Computed values

When Br incorporated on the N sublattice (BrN) in aluminium nitride (charge +2, no free-carrier scattering, averaged over directions) is calculated with PBEsol (partly with r2SCAN force constants) + T-matrix and Boltzmann transport (remark: the same calculation in r2SCAN missed its lab check on dopants that give free carriers; the defect's scattering is probably a little low), the lattice thermal conductivity at room temperature for a defect concentration of 1 × 10¹⁷ cm⁻³ is 311 W m⁻¹ K⁻¹, the phonon heat conductivity for 1 × 10¹⁸ defects per cubic centimetre at room temperature is 299 W m⁻¹ K⁻¹, the phonon contribution to the thermal conductivity at room temperature with 1 × 10¹⁹ defects per cm³ is 236 W m⁻¹ K⁻¹, the lattice thermal conductivity (LTC) with 1 × 10^20 defects/cm^3 at room temperature is 112 W m⁻¹ K⁻¹ and the lattice thermal conductivity at room temperature for a defect concentration of 1 × 10²¹ cm⁻³ is 36.7 W m⁻¹ K⁻¹.

We ran HSE06 on an O vacancy (charge +1; the missing O was bonded to 2 Ga and 1 Zn; nearest metals Ga at 1.7 Å, Zn at 2.6 Å, Zn at 3.1 Å, Ga at 3.2 Å and Zn at 3.5 Å) in amorphous multicomponent oxide with In, Ga and Zn cations in a mole ratio of 1:3:6 (remark: not checked against measurements; a learned potential made the glass) and found that its Eq − ½(E_(q−1) + E_(q+1)) (> 0: charge state q never stable) is 0.32 eV.

When the band of the torsion of CH3 bonded to N (the lower in wavenumber of 2 such; one mode per cell) at the reacting site after the step N-H* + HfCp(NMe2)3 → N-Hf(C5H5)(NMe2)2* + HNMe2 on β-Si3N4(0001) with 6.0 NH2 and 6.0 NH per nm² (1.5 nm² cell) is calculated with r2SCAN+rVV10 (remark: not checked against measurements; the product may have lower forms; less sure, as it couples to atoms that were held), the integrated IR absorption intensity per cell, polarised along the surface normal is 0.0 km/mol.

We ran r2SCAN-D4//ωB97X-D3(BJ) on the gas-phase reaction CH3CH2OH + SiF(OSiH3)3 → HF + Si(OSiH3)3(OCH2CH3) (second reactant: a molecular model of a fluoride; surface modeled: silica) (remark: not checked against measurements) and found that its ΔHr(T = 298 K) is 34.6 kJ/mol.

When an F atom (bonded to Al and Ru of the surface) of reacted SF4 (split into FS (on Ru), F (on Al) and 2 × F (on Al and Ru)) on clean RuAl(110) (coverage 1.00 per nm²) is calculated with PBEsol ΔSCF on r2SCAN+rVV10 geometries (remark: its lab check passed, but had no case like this; other products may be lower), the F 1s core-level binding energy relative to EF (calibrated against one experimental peak) is 684.23 eV.

We ran HSE06-D3(BJ)//r2SCAN+rVV10 on the reaction O-H* + Hf(MeCp)2Me2 → O-Hf(MeCp)Me2* + MeCpH (Hf(MeCp)2Me2 = dimethylbis(methylcyclopentadienyl)hafnium) on a-Al2O3 with an OH site density of 7.2 sites/nm² (2.22 nm² cell) (remark: not checked against measurements; one patch of a glass that a learned potential made; the slab has a lower form) and found that its reaction energy to the adsorbed products, relative to the separated reactants is -1.12 eV, its reaction energy including product desorption, relative to the separated reactants is -0.40 eV and its energy of desorption of the volatile product is 0.72 eV.

We ran r2SCAN+rVV10//rev-vdW-DF2 on the reaction RhH(PF3)4(g) + Al(C2H5)3(g) → RhAl(s) + 4 PF3(g) + 3 C2H4(g) + 2 H2(g) (remark: this method missed its lab check, putting depositions too far uphill) and found that its reaction energy without zero-point or thermal corrections is 3.44 eV, its thermodynamic driving force as ΔG of reaction at 200 °C, each gas at 1 bar is -1.89 eV, its thermodynamic driving force as ΔG of reaction at 300 °C, each gas at 1 bar is -2.85 eV and its thermodynamic driving force as ΔG of reaction at 400 °C, each gas at 1 bar is -3.80 eV.

We ran r2SCAN on r2SCAN+rVV10 geometries on a surface O atom (bonded to Si, and to Ta of the adsorbate; 0.3 Å below the adsorbate-free surface's top heavy atom) beside the adsorbed product of the step Ta-O-H* + HfCl4 → Ta-O-HfCl3* + HCl (earlier: TaCl5 binds at O-H and loses Cl as HCl, then H2O replaces the grafted group's Cl with OH, releasing HCl (four times)) on α-cristobalite SiO2(101) with 4.9 single silanols per nm² (coverage 0.61 per nm²) (remark: the product may have lower forms) and found that its ground-state partial charge on O from Bader analysis is -1.41 e and its O Bader charge (core-hole state, incl. hole charge) is -0.82 e.

We ran harmonic transition-state theory on r2SCAN+rVV10//rev-vdW-DF2 on the elementary step HCN* + * → CH* + N* on Co(0001) (remark: the same calculation in rev-vdW-DF2 missed its lab check on barriers) and found that its log10 of the rate constant of the forward reaction in s⁻¹ at 200 °C is -4.9, its log10 of the rate constant of the forward reaction in s⁻¹ at 300 °C is -1.8, its log10 of the rate constant of the forward reaction in s⁻¹ at 400 °C is 0.4, its base-10 logarithm of the per-site reverse rate constant in s⁻¹ at 300 °C and unit coverages is 5.1 and its log10 of the probability of reaction per surface impingement from the gas at 300 °C is -0.8.

We ran HSE06 on r2SCAN+rVV10 geometries on antiparallel bilayer HfS2 with AbC AcB stacking (at -2% biaxial strain, sites lettered from the bottom, anions in capitals) (remark: not checked against measurements) and found that its energy of the valence band top at the Gamma point measured from the vacuum level above is -6.788 eV, its layer 1 character of the valence-band maximum (bottom layer = 1) is 72 %, its layer 2 character of the valence-band maximum (bottom layer = 1) is 28 %, its CBM energy at the M point referenced to the top-surface vacuum level is -5.042 eV, its CBM weight on layer 1 from the bottom is 7 % and its CBM weight on layer 2 from the bottom is 93 %.

We ran r2SCAN on Au incorporated on the Zr sublattice (AuZr) in monoclinic zirconium oxide (P2_1/c, No. 14) (in its lowest form at each charge) (remark: the supercell may bias an open shell's anisotropy; not checked against measurements) and found that its lowest principal elastic dipole moment at charge +2 and EF = Ev (positive sign: defect expands the lattice) is -8.2 eV, its intermediate principal value of the force dipole tensor (elastic dipole, positive for dilation of the crystal) in the +2 charge state, EF at the valence band top is 2.9 eV and its highest elastic dipole principal value for the defect with charge +2, Fermi level at the top of the valence band (expansion positive) is 4.7 eV.

We ran r2SCAN+rVV10//rev-vdW-DF2 on tetragonal MoSi2(112) slab, Si-terminated, with adsorbed atomic H (remark: the same calculation in rev-vdW-DF2 missed its lab check) and found that its ΔE_form, H2(g) reference is -0.62 eV.

We ran HSE06 ΔSCF on r2SCAN+rVV10 geometries on a surface Si atom (bonded to 3 Si, and to O of the adsorbate; 0.4 Å below the adsorbate-free surface's top heavy atom; one of 2 alike) beside intact adsorbed SO2 on bare Si(100), with buckled dimers (p(2×2)) (coverage 0.85 per nm²) (remark: its lab check passed, but had no case like this) and found that its Si 2p3/2 binding energy (referenced to the vacuum level of the adsorbate-free surface, calibrated to one measured line) is 104.89 eV and its binding energy offset of the silicon 2p3/2 photoemission peak from the substrate's own peak is 0.60 eV.

When a peroxy linkage formed by self-trapped holes (charge state +2) in an amorphous oxide of In and Ga in the atomic ratio 1:5 (on atoms within a few Å of an O site at the top of the valence band, originally bonded to Ga at 1.81 Å, Ga at 1.98 Å, In at 2.07 Å) is calculated with r2SCAN (remark: a learned potential made the glass; not checked against measurements, and a related check on crystals missed; a single hole may be bound too weakly; one site in one model; the holes would rather be in the valence band), the double donor level (1+/2+) below Ec is 2.09 eV and the double donor level (1+/2+) above Ev is -0.02 eV.

We ran r2SCAN+rVV10 on the etch step CH3F(g) → CH3 (on 1 O) + F (on 2 Sr) (CH3F breaking its C-F bond) on clean SrO-terminated (001) surface of tetragonal SrTiO3 (1.21 nm² cell) and found that its r(F-C) at the TS, bond broken is 1.87 Å and its lower limit of the imaginary vibrational frequency at the transition state is 591 cm-1.

When an adsorbed Ir monomer at a type-B step (triangular microfacet) on Ru(0001) is calculated with transition-state theory on r2SCAN+rVV10 with PBEsol's prefactor (remark: this method missed its lab check on barriers; the program warned about an electronic state; the slab's magnetism may be an artefact; the prefactor is assumed, and may be tenfold off), the push-out rate per path for descending the step at 25 °C is 45000 s⁻¹, the push-out rate per path for descending the step at 100 °C is 1.6e+06 s⁻¹, the push-out rate per path for descending the step at 250 °C is 1e+08 s⁻¹ and the push-out rate per path for descending the step at 400 °C is 9.7e+08 s⁻¹.

When CH2(ads) → CH(ads) + H(ads) on C54-TiSi2(131) (Si/Ti termination, a < b < c) is calculated with harmonic transition-state theory on r2SCAN+rVV10//rev-vdW-DF2 (remark: the same calculation in rev-vdW-DF2 missed its lab check on barriers), the log10 of the rate constant of the forward reaction in s⁻¹ at 200 °C is 4.8, the log10 of the rate constant of the forward reaction in s⁻¹ at 300 °C is 6.2, the log10 of the rate constant of the forward reaction in s⁻¹ at 400 °C is 7.3 and the base-10 logarithm of the per-site reverse rate constant in s⁻¹ at 300 °C and unit coverages is 6.8.

We ran optB88-vdW//r2SCAN+rVV10 on the reaction SiMe3(NEt2) → SiMe3* + NEt2* (SiMe3(NEt2) = (diethylamino)trimethylsilane) on bare (111) face of copper (0.88 nm² cell) (remark: not checked against measurements) and found that its annealed-surface reaction energy, separated reactants to adsorbed products is -0.30 eV.

When an adsorbed manganese cluster of 5 atoms on single-layer WS2 (lowest flat-lying form) is calculated with r2SCAN+rVV10 (remark: the flat form isn't level), the closest Mn···Mn contact within the cluster is 2.62 Å, the d_min(S_surf) is 2.33 Å, the cluster net charge from Bader analysis is 1.85 e, the cluster-projected net spin moment, Hirshfeld scheme is 5.9 Bohr magnetons and the cluster–substrate binding energy excluding the relaxation of the detached cluster (positive = bound) is 3.10 eV.

We ran HSE06 (partly with r2SCAN force constants) + T-matrix and Boltzmann transport on La on In's site in ZnInGaO4 (R3m) (ordered model, neutral, 1e20 defects/cm³, averaged over directions) (remark: the same calculation in r2SCAN missed its lab check; the real, disordered material conducts heat much less well) and found that its phonon thermal conductivity at 200 K is 37.2 W m⁻¹ K⁻¹, its phonon thermal conductivity at 400 K is 16.1 W m⁻¹ K⁻¹ and its phonon thermal conductivity at 600 K is 10.3 W m⁻¹ K⁻¹.

When the surface step TaH* + H* → Ta* + H2* over Si-terminated TaSi2(10-12) is calculated with rev-vdW-DF2, the stretched Ta-H bond length in the TS geometry (bond breaking) is 2.46 Å, the H···H distance in the TS, forming bond is 1.00 Å, the ν_imag of the transition state (magnitude, slab frozen) is 118 cm-1, the q_ads(TS), net Bader charge is 0.30 e and the zero-point energy contribution to the forward activation barrier is -0.05 eV.

We ran r2SCAN+rVV10//rev-vdW-DF2 on the reaction 3 TiSi(s) + SiCl4(g) → 2 TiSi2(s) + TiCl4(g) (remark: this method missed its lab check, putting depositions too far uphill) and found that its reaction energy without zero-point or thermal corrections is -0.30 eV, its thermodynamic driving force as ΔG of reaction at 200 °C, each gas at 1 bar is -0.46 eV, its thermodynamic driving force as ΔG of reaction at 300 °C, each gas at 1 bar is -0.49 eV and its thermodynamic driving force as ΔG of reaction at 400 °C, each gas at 1 bar is -0.52 eV.

We ran ωB97M-V//PBE0-D3(BJ) on the gas-phase reaction TaBr5 + HF → TaFBr4 + HBr (remark: not checked against measurements; the reactants first form a complex; the barrier from the reactants' complex may be much higher) and found that its Δ‡H (one step, 298 K, from separated reactants) is -2.1 kJ/mol, its one-step Gibbs activation energy at 298 K and 1 bar with respect to the free reactants is 39 kJ/mol, its one-step Gibbs activation energy at 500 K and 1 bar with respect to the free reactants is 68 kJ/mol and its one-step Gibbs activation energy at 700 K and 1 bar with respect to the free reactants is 96 kJ/mol.

We ran PBEsol ΔSCF on r2SCAN geometries on Mg on Zn's site next to Sn on Zn's site in wurtzite ZnO (P63mc) (charge +2, atom: O with 1 Sn at 1.98 Å, 1 Mg at 2.03 Å and 2 Zn at 2.08 to 2.09 Å, 2.0 Å from the defect) (remark: such values missed their lab check) and found that its O 1s core-level shift relative to the perfect crystal is 1.64 eV.